First-principles data

LAK on r2SCAN geometries predicts that an O atom (neighbours Ga at 1.85 Å (which has 4 O), Ga at 1.85 Å (3 O), In at 2.25 Å (6 O), In at 2.47 Å (6 O); 2.79 Å from the defect) at an O vacancy holding two H (charge 0; as two H on metals; the missing O was bonded to 2 Ga and 1 Zn; nearest metals Ga at 1.9 Å, Zn at 2.1 Å, Ga at 2.2 Å, In at 3.4 Å and Ga at 3.7 Å) in low-density non-crystalline InGaZnO4 (mass density 5.24 g/cm³) (remark: such values missed their lab check; a learned potential made the glass) has a ¹⁷O C_Q of -1.66 MHz and a quadrupolar asymmetry parameter η_Q of 0.34.
LAK on r2SCAN geometries gives an O atom (bonded to 1 In and 3 Zn; 2.84 Å from the defect) at interstitial H (charge +1; as a hydroxyl; nearest metals Zn at 2.3 Å, Zn at 2.4 Å, Zn at 2.4 Å, Zn at 2.5 Å and Zn at 2.9 Å) in a-In-Zn-O (cation ratio In:Zn = 1:5) (remark: such values missed their lab check; a learned potential made the glass; includes a lasting rearrangement of the glass) a ¹⁷O C_Q of 2.17 MHz.
HSE06 on r2SCAN geometries predicts that an O atom (of a hydroxyl; neighbours Ga at 1.95 Å (which has 5 O), In at 2.37 Å (4 O), In at 2.39 Å (6 O); H at 0.983 Å; 0.98 Å from the defect) at interstitial H (charge -1; as a hydroxyl; nearest metals Ga at 2.5 Å, In at 2.7 Å, Ga at 2.8 Å, In at 3.1 Å and Ga at 3.3 Å) in a-In-Ga-O (cation ratio In:Ga = 1:1) (remark: such values missed their lab check; a learned potential made the glass; it may ionize in a larger cell; metals trap two of the electrons, and in HSE06 such forms are almost never as stable as charge +1; includes a lasting rearrangement of the glass) has a ¹⁷O C_Q of -5.06 MHz and a quadrupolar asymmetry parameter η_Q of 0.57.
HSE06 on r2SCAN geometries gives an O atom (bonded to 1 In, 1 Ga and 2 Zn; to 2 In and 2 Zn without the defect; 3.64 Å from the defect) at an O vacancy holding two H (charge 0; as two H on metals; the missing O was bonded to 2 In and 1 Ga; nearest metals In at 1.8 Å, Ga at 2.1 Å, In at 2.4 Å, Ga at 3.1 Å and Zn at 3.4 Å) in amorphous 3:1:2 indium-gallium-zinc oxide (remark: such values missed their lab check; a learned potential made the glass; includes a lasting rearrangement of the glass) a ¹⁷O C_Q of 3.09 MHz.
LAK on r2SCAN geometries predicts that an O atom (bonded to 3 In and 1 Zn; 3.25 Å from the defect) at an O vacancy (charge +2; the missing O was bonded to 2 In and 2 Zn; nearest metals In at 2.4 Å, Zn at 2.7 Å, In at 2.8 Å, Zn at 3.2 Å and In at 3.6 Å) in amorphous In-Ga-Zn oxide (In:Ga:Zn = 2:1:2) (remark: such values missed their lab check; a learned potential made the glass; includes a lasting rearrangement of the glass; the sign means little, as η is near 1) has a ¹⁷O C_Q of -3.33 MHz.
DFT-r2SCAN gives an O atom (bonded to 2 In and 1 Ga; 2.73 Å from the defect) at interstitial H (charge +1; as a hydroxyl; nearest metals Ga at 2.4 Å, In at 2.5 Å, Zn at 2.6 Å, In at 2.6 Å and Zn at 3.0 Å) in amorphous 2:1:1 indium-gallium-zinc oxide (remark: such values missed their lab check; a learned potential made the glass) a ¹⁷O C_Q of 4.09 MHz and a quadrupolar asymmetry parameter η_Q of 0.47.
LAK on r2SCAN geometries predicts that an O atom (bonded to 3 In and 1 Ga at 1.88 to 2.31 Å) in a-In-Ga-O (cation ratio In:Ga = 3:1) (melt-quench model no. 4, without defects) (remark: such values missed their lab check; a learned potential made the glass) has a ¹⁷O C_Q of 2.50 MHz.
HSE06 on r2SCAN geometries gives an O atom (bonded to 4 Zn; 3.84 Å from the defect) at interstitial H (charge -1; as a hydroxyl; nearest metals Zn at 2.4 Å, Zn at 2.5 Å, Ga at 2.8 Å, Ga at 2.9 Å and Zn at 2.9 Å) in amorphous 1:3:6 indium-gallium-zinc oxide (remark: such values missed their lab check; a learned potential made the glass; it may ionize in a larger cell; metals trap two of the electrons, and in HSE06 such forms are almost never as stable as charge +1) a ¹⁷O C_Q of -2.24 MHz.
r2SCAN with semicore states gives an O atom (bonded to 2 In, 1 Ga and 1 Zn at 1.84 to 2.35 Å) in amorphous 2:2:1 indium-gallium-zinc oxide (melt-quench model no. 4, without defects) (remark: such values missed their lab check; a learned potential made the glass) a ¹⁷O C_Q of -1.46 MHz.
DFT-r2SCAN predicts that an O atom (bonded to 2 Ga and 1 Zn at 1.88 to 2.04 Å) in amorphous 1:3:2 indium-gallium-zinc oxide (melt-quench model no. 5, without defects) (remark: such values missed their lab check; a learned potential made the glass) has a ¹⁷O C_Q of 3.14 MHz and a quadrupolar asymmetry parameter η_Q of 0.48.
r2SCAN with semicore states predicts that an O atom (bonded to 3 Ga at 1.84 to 1.96 Å) (the higher in coupling of 2 such) in a-Ga-Zn-O (cation ratio Ga:Zn = 5:1) (melt-quench model no. 2, without defects) (remark: such values missed their lab check; a learned potential made the glass) has a ¹⁷O C_Q of 5.22 MHz.
DFT-r2SCAN predicts that an O atom (bonded to 3 In; to 3 In and 1 Zn without the defect; 2.15 Å from the defect) at interstitial H (charge -1; as a hydroxyl; nearest metals Zn at 2.6 Å, In at 2.6 Å, Zn at 3.0 Å, In at 3.0 Å and In at 3.2 Å) in amorphous 5:1:3 indium-gallium-zinc oxide (remark: such values missed their lab check; a learned potential made the glass; it may ionize in a larger cell; metals trap two of the electrons, and in HSE06 such forms are almost never as stable as charge +1; includes a lasting rearrangement of the glass) has a ¹⁷O C_Q of 3.50 MHz and a quadrupolar asymmetry parameter η_Q of 0.79.